Computed values

Q: What does PBE+D3(BJ) give for 1T-NbSe2?
A: The unit cell dimension a is 3.424 angstrom, the lattice constant c is 6.105 angstrom, the calculated density is 6.720 g/cc, the mean nearest-neighbour (NN) spacing is 2.596 angstrom and the average spacing between neighboring layers is 6.105 angstrom.
Experiment gives NbSe2 (P-3m1) a = 3.53, c = 6.29 Å (1T). Experiment gives NbSe2 (2H, P63/mmc) a density of 6.3 g/cm³.

Q: What does DFT (PBEsol) give for B substituting for Zn (site 7 of 7) in HgZn7Te8 in Pm (14.3% B)?
A: The unit cell dimension a is 7.280 angstrom, the b-axis lattice constant is 4.411 angstrom, the lattice constant c is 14.05 angstrom, the mean dopant–neighbour distance over the 4 closest atoms is 2.398 angstrom and the relative change in mean atomic volume is -3.766 %.

Q: What does DFT (PBE) give for As incorporated on the Sn sublattice (AsSn) in NbSnS2 in P63/mmc (substitution level 1/8)?
A: The unit cell dimension a is 3.344 angstrom, the lattice constant c is 17.50 angstrom, the mean dopant–neighbour distance over the 2 closest atoms is 2.707 angstrom and the relative change in mean atomic volume is -0.457 %.

Task: estimate the DFT (PBEsol) result for NaCl-type SnP.
Answer: unit cell dimension a 5.515 angstrom
In the lab, it shows a = 5.536 Å (NaCl type, high-pressure phase quenched to ambient, powder X-ray diffraction).

Task: estimate the DFT (PBEsol) result for FeCo2Ni in Pmm2.
Answer: unit cell dimension a 2.460 angstrom, b-axis lattice constant 4.011 angstrom, lattice constant c 4.272 angstrom, calculated density 9.156 g/cc, mean nearest-neighbour (NN) spacing 2.453 angstrom and mean bond length at the Co site for 12-fold coordination 2.461 angstrom

Task: estimate the DFT (PBEsol) result for Ge incorporated on the Al sublattice (GeAl) in AlN in F-43m (3.7% Ge doping).
Answer: unit cell dimension a 4.379 angstrom, mean dopant–neighbour distance over the 4 closest atoms 1.884 angstrom and relative change in mean atomic volume 0.092 %

Q: What does DFT (PBE) give for hcp Tc?
A: The unit cell dimension a is 2.750 angstrom, the lattice constant c is 4.400 angstrom, the calculated density is 11.29 g/cc, the mean nearest-neighbour (NN) spacing is 2.713 angstrom and the minimum interatomic distance is 2.713 angstrom.
Experiment gives it a = 2.729, c = 4.379 Å (hcp) and a density of 11.5 g/cm³ (hexagonal, 293.15 K).

Task: estimate the DFT (PBE) result for CdZn3Se2Te2 in Cmm2.
Answer: unit cell dimension a 8.577 angstrom, b-axis lattice constant 8.617 angstrom, lattice constant c 6.058 angstrom, calculated density 5.353 g/cc, mean nearest-neighbour (NN) spacing 2.580 angstrom and mean bond length at the Se site for 4-fold coordination 2.571 angstrom

Task: estimate the r2SCAN meta-GGA result for Ta2NbIr in Fm-3m.
Answer: unit cell dimension a 6.442 angstrom, calculated density 16.08 g/cc, mean nearest-neighbour (NN) spacing 2.789 angstrom and minimum interatomic distance 2.789 angstrom

Q: What does DFT (PBE) give for Zn6S5Se in P3m1?
A: The unit cell dimension a is 3.877 angstrom and the lattice constant c is 19.03 angstrom.

Q: What does r2SCAN meta-GGA give for Ge incorporated on the Al sublattice (GeAl) (site 4 of 4) in InAl2Sb3 in P1 (substitution level 1/8)?
A: The unit cell dimension a is 4.466 angstrom, the b-axis lattice constant is 7.750 angstrom, the lattice constant c is 11.77 angstrom, the mean dopant–neighbour distance over the 4 closest atoms is 2.753 angstrom and the relative change in mean atomic volume is 0.712 %.

Q: What does PBE+D3(BJ) give for NbSnS3Se in P3m1?
A: The unit cell dimension a is 3.546 angstrom and the lattice constant c is 11.62 angstrom.